DFT results

Formula	Case	Functional	Remark	Monolayer thickness (top atom of the uncoated surface to top atom of the molecules, excluding H) [Å]
bare Co(0001) substrate	ordered monolayer of the sulfonic acid C18H38O3S (R-SO3H → RSO3* + ½ H2, R = octadecyl), 4.76 molecules per nm², 1 per cell	rev-vdW-DF2	this kind of calculation missed its lab check	21.6
bare Ru(0001)	ordered monolayer of the amine C4H11N (R-NH2 → RNH2*, R = butyl), 5.29 molecules per nm², 1 per cell	rev-vdW-DF2	this kind of calculation missed its lab check	7.2